Simulation summary

[GGA-PBEsol] tetragonal Fe4Ni2InGa (#115): E_f = -0.05 eV atom⁻¹